First-principles data

Q: What does r²SCAN give for the (P_Si + C_Si) complex in beta-Si3N4 [P6_3/m] (charge state 0, C1 symmetry)?
A: The d_min(P–N) at the defect is 1.538 Å, the interatomic distance d_C–N from the defect C, averaged over 3 adjacent N atoms is 1.459 Å and the total spin magnetic moment is 1 Bohr magnetons.

Q: What does r²SCAN give for the point defect H_i in Ta [Im-3m] (lowest-energy site, H coordinated by 4 Ta)?
A: The d_min(H-Ta) is 1.92 Å and the distance between the H atom and the closest Ta site of the perfect lattice is 1.85 Å.